Simulation summary

Formula; Symmetry; System; Theory; Result
ZrSi0.35Ge0.65O4; I41/a, No. 88; disordered solid solution; hybrid DFT (HSE06); "calculated band gap with SOC 5.85 eV; calculated smallest direct gap 6.09 eV; calculated bandgap bowing coefficient b 0.16 eV"
MoS1.273Te0.727; R3m; random alloy; hybrid DFT (HSE06); "calculated band gap with SOC 1.47 eV; calculated smallest direct gap 1.78 eV; calculated bandgap bowing coefficient b -0.44 eV"
W0.257Mo0.743Se2; R3m, No. 160; disordered solid solution; hybrid DFT (HSE06); "calculated band gap with SOC 1.39 eV; calculated smallest direct gap 1.91 eV; calculated bandgap bowing coefficient b 0.03 eV; SOC-corrected bandgap bowing parameter -0.02 eV"
Sr0.508Ca0.492O; Fm-3m, No. 225; disordered solid solution; hybrid DFT (HSE06); "calculated band gap with SOC 4.97 eV; calculated smallest direct gap 5.20 eV; calculated bandgap bowing coefficient b 0.22 eV"
Cu1.25Ag0.75CdGeS4; Pmn21, No. 31; disordered solid solution; hybrid DFT (HSE06); "calculated band gap with SOC 1.61 eV; calculated bandgap bowing coefficient b 0.40 eV"
AgAl0.75Ga0.25Se2; I-42d; random alloy; hybrid DFT (HSE06); "calculated band gap with SOC 2.01 eV; calculated bandgap bowing coefficient b 0.22 eV"
Ag0.25Cu0.75AlSe2; I-42d, No. 122; disordered solid solution; hybrid DFT (HSE06); "calculated band gap with SOC 2.21 eV; calculated bandgap bowing coefficient b 0.32 eV"
BaCa2Ir; Cmcm, No. 63; -; r²SCAN+rVV10; calculated band gap with SOC 0.00 eV